Simulation summary

Within DFT-PBEsol, TiSi2-type titanium digermanide (100) (7.5 Å slab) is found to have a surface energy per unit area of 1.82 J m⁻². Within PET-OMAD-S (machine-learned potential), the (111) surface plane of strontium hydride (SrH₂) [No. 225] (16.9 Å slab) is found to have a surface energy per unit area of 0.37 J m⁻². Within DFT-PBEsol, substitutional Te on the Se site (TeSe) in NaCl-type yttrium monoselenide (site fraction 1/16) is found to have a DOS near E_F (about ±0.4 eV) of 0.513 states/eV per atom. Within MACE-MPA-0 (machine-learned potential), the (100) surface of lautite (CuAsS) [Pnma] (11.2 Å film) is found to have a surface energy per unit area of 0.35 J m⁻². A neutral native In interstitial (Inᵢ) in cubic indium nitride (indium-rich, 32 atoms/cell) was studied in SCAN (remark: doubtful: it includes the strain energy of another functional's geometry), where its ΔE_f equals 6.65 eV. Within DFT (LDA), Al₂Cu (110) [No. 71] (6.8 Å slab) is found to have a DOS near E_F (about ±0.2 eV) of 0.377 states/eV per atom. Within DFT-PBEsol, Rh₂Al₉ (001) [No. 14] (8.6 Å slab) is found to have a work function of 4.44 eV. RhNiAl₂ (110) [No. 123] (10.4 Å slab) was studied in DFT-PBEsol, where its work function equals 4.84 eV.